[DFT (r2SCAN)] Na₆BaBr₈ in No. 225: r2SCAN gap without SOC = 4.88 eV